Within r2SCAN, Pd2Pt2WMo in Pmm2, orthorhombic (superlattice period 2 + 2) is found to have a cell volume per atom of 15.0 Å3/atom.
Within revTPSS, A15 PtV3 is found to have a density of states N(E) averaged over approximately EF ± 0.4 eV of 1.226 states/eV per atom.